First-principles data

HSE06 gives substitutional Pb on the In site (PbIn) in In3Te4 (P-43m, #215) (substituted fraction x = 1/12) an energy of substitution of -0.2 eV.
PBEsol predicts that Pb substituting for Ge (site 3 of 3) in Y2Pt3AlGe4 (P-4m2) (1 in 16) has an energy of substitution of 1.6 eV.
PET-OMat-S (machine-learned potential) predicts that substitutional Pb on the Bi site (PbBi) (site 2 of 2) in ScBi2InO6 (R3, #146) (substituted fraction x = 1/8) has an energy of substitution of 0.6 eV.
TM gives Cd substituting for Zn (site 2 of 3) in Ca6Zn5Ga (C2/m) (1 in 15) (remark: doubtful: it includes the strain energy of another functional's geometry) an energy of substitution of -0.3 eV.
r2SCAN+rVV10 predicts that substitutional N on the O site (NO) (site 3 of 4) in mullite-type Bi2Fe4O9 (substituted fraction x = 1/18) (remark: not the ground state; doubtful: it includes the strain energy of another functional's geometry) has an energy of substitution of 4.1 eV.
r²SCAN predicts that substitutional Mg on the Fe site (MgFe) in RbFeS2 (Immm, #71) (substituted fraction x = 1/8) has an energy of substitution of -0.1 eV.
TM predicts that substitutional S on the N site (SN) (next to 1 Nb, 1 Ta and 4 Ti) in Ti2TaNbN4 (I4/mmm, #139) (substituted fraction x = 1/20) (remark: doubtful: it includes the strain energy of another functional's geometry) has an energy of substitution of 2.2 eV.
LDA gives Zn substituting for Hg in Cu2HgSiSeTe3 (Cm) (1 in 4) (remark: doubtful: it includes the strain energy of another functional's geometry) an energy of substitution of -0.5 eV.
PBEsol gives substitutional Br on the I site (BrI) in potassium dichloroiodate(I) (KICl2) (R-3m, #166) (substituted fraction x = 1/7) an energy of substitution of 0.2 eV.
HSE06 predicts that substitutional Li on the Ga site (LiGa) in Ca2GaAl2 (C2/m, #12) (substituted fraction x = 1/6) has an energy of substitution of 1.3 eV.
PET-OMat-S (machine-learned potential) gives substitutional I on the Se site (ISe) (site 3 of 4) in Cd2ZnSSe2 (Pm, #6) (substituted fraction x = 1/8) an energy of substitution of 0.8 eV.
r²SCAN gives In substituting for Ta (site 1 of 2) in 6R-TaS2 (R3m) (1 in 8) (remark: doubtful: it includes the strain energy of another functional's geometry) an energy of substitution of 2.6 eV.
r²SCAN gives Mo substituting for Ta in wolframite-type ScTaO4 (P2/c) (1 in 4) an energy of substitution of 4.2 eV.
PBEsol gives substitutional Hg on the In site (HgIn) (16-fold site) in In6Al7 (R-3m, #166) (substituted fraction x = 1/24) (remark: doubtful) an energy of substitution of 0.1 eV.
HSE06 predicts that substitutional Ba on the Rb site (BaRb) in RbKCuAs (P2_1/m, #11) (substituted fraction x = 1/8) has an energy of substitution of 0.3 eV.
mBEEF predicts that substitutional N on the C site (NC) (site 1 of 3) in ZrTi5C6 (P-3m1, #164) (substituted fraction x = 1/24) (remark: doubtful: it includes the strain energy of another functional's geometry) has an energy of substitution of -2.3 eV.
rMS-RPBEl gives substitutional Sb on the Cr site (SbCr) (8-fold site) in Mo4Cr3 (I4/mmm, #139) (substituted fraction x = 1/15) (remark: doubtful: it includes the strain energy of another functional's geometry) an energy of substitution of 0.9 eV.
vdW-DF gives S substituting for B in YRh3B2 (P6/mmm) (1 in 12) (remark: doubtful: it includes the strain energy of another functional's geometry) an energy of substitution of 0.1 eV.
vdW-DF2 gives substitutional Ag on the Cu site (AgCu) in RuIrCuAl (P4mm, #99) (substituted fraction x = 1/8) (remark: doubtful: it includes the strain energy of another functional's geometry) an energy of substitution of 1.4 eV.
r²SCAN gives substitutional Ag on the Cu site (AgCu) in Cu2Cr3SbS8 (R-3m, #166) (substituted fraction x = 1/4) an energy of substitution of 0.6 eV.
PBEsol gives substitutional Sr on the K site (SrK) in ordered K0.2Na0.8I (Immm, #71) (substituted fraction x = 1/5) (remark: doubtful) an energy of substitution of 0.9 eV.
HSE06 predicts that substitutional Pb on the Bi site (PbBi) in La5Cu2Bi (I4/mcm, #140) (substituted fraction x = 1/4) has an energy of substitution of 0.7 eV.
r2SCAN-L gives substitutional Rh on the Co site (RhCo) (site 2 of 3) in Y2FeCo3Si4 (P-4m2, #115) (substituted fraction x = 1/12) (remark: doubtful: it includes the strain energy of another functional's geometry) an energy of substitution of -0.7 eV.
SevenNet-0+D3(BJ) (machine-learned potential) gives substitutional Bi on the Se site (BiSe) in InGa3Te3Se (P3m1, #156) (substituted fraction x = 1/4) an energy of substitution of 1.6 eV.
MACE-MPA-0 (machine-learned potential) gives substitutional B on the Sn site (BSn) in stannite CZTSe (substituted fraction x = 1/4) an energy of substitution of 1.4 eV.
N12 gives substitutional Al on the Si site (AlSi) in hexagonal tungsten disilicide (substituted fraction x = 1/18) an energy of substitution of -0.1 eV.
LDA gives substitutional Sn on the Ga site (SnGa) (12-fold site) in AgGa6 (P4/mmm, #123) (substituted fraction x = 1/24) an energy of substitution of 0.3 eV.
r²SCAN gives substitutional N on the O site (NO) (site 1 of 3) in double perovskite Ca2AlTaO6 (substituted fraction x = 1/24) an energy of substitution of 5.5 eV.
SOGGA11 predicts that W substituting for In in L12 Pt3In (Pm-3m) (1 in 8) has an energy of substitution of -0.6 eV.
MS1 gives substitutional S on the C site (SC) (site 3 of 3) in Ti8C5 (R-3m, #166) (substituted fraction x = 1/10) (remark: doubtful: it includes the strain energy of another functional's geometry) an energy of substitution of 0.2 eV.
r²SCAN predicts that substitutional Na on the Li site (NaLi) in layered lithium niobite (substituted fraction x = 1/8) has an energy of substitution of 0.9 eV.
HSE06 predicts that Ba substituting for Sr in Sr2TiAlO6 (Fm-3m) (1 in 8) has an energy of substitution of 0.6 eV.